First-principles data

[rMS-RPBEl] Zr2Te in Cmcm, +3% biaxial strain in the (010) plane, other dimensions held: density of states within about 0.2 eV of the Fermi level = 0.726 states/eV per atom
[DFT-PBEsol] VMoB2 in Cm, no. 8: density of states within about 0.4 eV of the Fermi level = 0.446 states/eV per atom, energy relative to the Amm2 order = 12.95 meV/atom
[r2SCAN+rVV10] Mn7Ga2O6 in C2/m: net magnetic moment = 1.86 μB per atom
[optPBE-vdW] Hg4SnSe2Te3 in R-3m, no. 166 (remark: doubtful): density of states within about 0.2 eV of the Fermi level = 0.400 states/eV per atom
[DFT-HSE06] Hf4InGaC2 in R-3m, no. 166: volume = 16.9 Å³ per atom
[SOGGA11] MgZnSSe in P2/m, no. 10: formation energy = -0.93 eV per atom
[SevenNet-0 (machine-learned potential)] Y2ScIrAl3Sn2 in Amm2, no. 38: lowest optical phonon at the zone centre (negative if imaginary) = 62.66 cm⁻¹
[SevenNet-l3i5 (machine-learned potential)] Pb2HgTe2Cl2 in C2/m, no. 12 (remark: doubtful: it relaxed to a cell whose proportions differ from the given one's by over 8%): lowest optical phonon at the zone centre (negative if imaginary) = 16.79 cm⁻¹
[DFT (LDA)] MoWB in P4/mbm, no. 127: formation energy = -0.33 eV per atom
[MACE-MPA-0 (machine-learned potential)] Ga3B3As4Sb2 in P3m1, no. 156: bulk modulus = 72 GPa
[GFN1-xTB (tight binding)] anatase (titania), +2.25% shear strain between [001] and [110] (remark: doubtful): mean electron effective mass = 1.10 electron masses [experiment: unstrained TiO2 (anatase, I41/amd): electron mass = 1 m_e (single crystal)]
[HISS] Zn3Hg2STe4 in R3m, no. 160, on the lattice of Cd3Hg2STe4: calculated smallest direct gap = 0.672 eV